Simulation summary

We ran SCAN on Nb2Mo2CP3 (space group No. 156) and found that its DOS within ~0.2 eV of E_F is 0.285 states/eV per atom.